Computed values

According to r2SCAN, hexagonal Sc-Pt compound Sc5Pt3 in P6_3/mcm has a field gradient Vzz (Pt) of 2.34 ×10²¹ V/m² and a field gradient's asymmetry (Pt) of 0.94.

At the r2SCAN + SOC level, rhombohedral Ni-Pt-Ag compound NiPt2Ag in R-3m shows an orbital moments (spins along c, Ni) of 0.045 μB, an orbital moments (spins along c, Pt) of 0.029 μB, an orbital moments (spins along a, Ni) of 0.008 μB and an orbital moments (spins along a, Pt) of 0.059 μB.

At the r2SCAN with HSE06 band edges level, W on Ga's site in β-Ga2O3 in C2/m (site 4i at 0.34 0 0.19) shows a zero phonon line (electron capture at charge +3) of 2.20 eV, a relaxation energy (electron capture at charge +3) of 0.96 eV, a mean phonon energy (electron capture at charge +3) of 79 meV, a lower bound on the Huang Rhys factor (electron capture at charge +3) of 12.2, a classical barrier to nonradiative capture (electron capture at charge +3) of 0.40 eV and an emission peak if radiative (electron capture at charge +3) of 1.24 eV.

At the r2SCAN level, the 193Ir Mössbauer spectrum of Sr2Ag2IrO6 in C2/m shows a quadrupole splitting (Ir) of -4.57 mm/s, a field gradient Vzz (Ir) of -29.5 ×10²¹ V/m² and a field gradient's asymmetry (Ir) of 0.19.

At the r2SCAN with HSE06 band edges level, Si on Al's site in Rb2NaAl6F21 in C2 (site 4c at 0.19 0.22 0.31, in the growth that favours it most) (remark: By its imaginary polar vibration the perfect crystal would distort at 0 K, and these numbers are for the undistorted form) shows a formation energy with Fermi level in mid gap of -0.16 eV.

At the optB86b-vdW level, MgCu2 in Fd-3m shows a bulk modulus of 96 GPa. When it is measured, the bulk modulus is 88 GPa (single crystal, 300 K, adiabatic, from single-crystal elastic constants).

At the r2SCAN level, 193Ir Mössbauer spectroscopy of tetragonal Ca-Zr-Ir compound CaZrIr2 in P4/mmm shows a quadrupole splitting (Ir) of 1.15 mm/s, a field gradient Vzz (Ir) of 7.47 ×10²¹ V/m² and a field gradient's asymmetry (Ir) of 0.00.

At the r2SCAN level, tetragonal scandium iridium platinum silicide (Sc2IrPt3Si4) in P-4m2 shows a field gradient Vzz (Ir) of -8.58 ×10²¹ V/m² and a field gradient's asymmetry (Ir) of 0.00.

According to r2SCAN + SOC, valence-band holes in monoclinic HgAg4Ge2S7 in Cc (remark: The undoped crystal's own electrons and holes change the coefficient by 10 μV/K or more up to 10¹⁹ per cm³ at 900 K, and the second set's often at heavier doping and lower temperature too. Those values hang on the gap, and on giving electrons and holes the same relaxation time. r2SCAN usually makes a gap too narrow. HSE06 gives these bands a gap of 1.62 eV) has a Seebeck coefficient at 300 K (doping 1e+21 per cm³) of 40 μV/K.

At the r2SCAN + SOC level, tetragonal Fe-Ni compound FeNi3 in I4/mmm shows an orbital moments (spins along c, Fe) of 0.053 μB and an orbital moments (spins along a, Fe) of 0.056 μB.

According to r2SCAN with hybrid band edges, amorphous Ti0.9Ta0.1O2.05/4H-SiC (remark: a learned potential made the glass; this method failed a lab check: barrier for electrons) has an electron barrier of -0.187 eV.

At the r2SCAN+rVV10 level, orthorhombic C2H6N4O4PRb in Fdd2 (at T = 300 K) shows a frequency below which heat is carried (90%) of 116 cm-1.

According to r2SCAN, monoclinic sodium magnesium iridium oxide (Na2MgIrO4) in P2/m has a quadrupole coupling size (Ir) of 282 MHz and a highest NQR line (Ir) of 156 MHz.

At the r2SCAN level, monoclinic palladium gold selenide (Pd8AuSe2) in Cm shows a field gradient Vzz (Au) of 10.7 ×10²¹ V/m², a field gradient's asymmetry (Au) of 0.21, a quadrupole coupling size (Au) of 141 MHz and a highest NQR line (Au) of 71.2 MHz.

According to r2SCAN+U+rVV10, triclinic MnKH2Cl8 in P-1 has a mean electron effective mass of 3.40 m_e.

According to r2SCAN, Hf3MnAl3Ge2 in P-62m (remark: The state that began with all its spins parallel has lost its moments, and lies 2.8 meV per spin above this order in r2SCAN, which is far less than parallel spins do in the model. So its spins don't follow the model, and none of these values can be relied on) has a Neel temperature of 73 K, a mean field temperature of 171 K, a magnon bandwidth of 195 meV and a fastest magnon speed of 100 km/s.